Computed values

Formula, Symmetry, System, Method, Remark, Result
Al2Ti4CN, No. 164, "(10-10)-oriented surface, 5.2 Å thick film", DFT-PBE, -, work function 4.06 eV
cubic BP, -, "(110)-oriented surface, 4.8 Å thick film", DFT (r2SCAN), doubtful: it includes the strain energy of another functional's geometry, surface energy 2.15 J/m2
Ru, Fm-3m, "(311) surface, 11.5 Å film", optB88-vdW, -, density of states within about 0.2 eV of the Fermi level 1.371 states/eV per atom
InZnScO4, No. 160, "neutral zinc-site vacancy (V_Zn), 28-atom simulation cell", DFT (r2SCAN), -, mean outward shift of the defect site's first shell of neighbours 0.266 Å; largest shift of a host atom 0.334 Å
NiCo3Si8, No. 139, "neutral interstitial nickel (Ni_i), 24-atom simulation cell", DFT-PBE, -, density of states within about 0.4 eV of the Fermi level 0.226 states/eV per atom
MoWSe4, No. 187, "neutral antisite selenium on the tungsten sublattice (Se_W), 24-atom simulation cell", r²SCAN+D3(BJ), -, mean outward shift of the defect site's first shell of neighbours 0.085 Å; largest shift of a host atom 0.149 Å
BaClBr, P4/nmm, "(100) surface, 12.3 Å film", SCAN, -, electron affinity 2.37 eV
Zr2TeSe3, -, sheet, PET-MAD-S 1.6 (machine-learned potential), -, energy of formation -1.43 eV/atom
IrAl3, Pm-3m, "(111) surface, 13.3 Å film", MACE-MPA-0 (machine-learned potential), -, surface energy 0.87 J/m2
VNbC, No. 156, "(11-20)-oriented surface, 7.5 Å thick film", DFT (LDA), -, density of states within about 0.2 eV of the Fermi level 0.775 states/eV per atom
ZrTaB2, R-3m, "Cl substituting for B, 12.5% Cl", optB88-vdW, -, density of states within about 0.4 eV of the Fermi level 0.320 states/eV per atom
Zr3Ti2N5, No. 71, -, PET-OMat-S (machine-learned potential), -, bulk modulus 245 GPa
VLi3S4, No. 215, -, DFT-PBEsol, -, mean electron mass 2.17 m_e
ramsdellite MnO2, Pnma, -, PBE+U, not the ground state, net moment 1.00 μB/atom
L10 NiCo, -, -, DFT-PBEsol, -, volume 10.4 Å³/atom
NaTl-type ZnLi, -, "(111)-oriented surface, 10.5 Å thick film", DFT-PBE, doubtful, density of states within about 0.2 eV of the Fermi level 0.327 states/eV per atom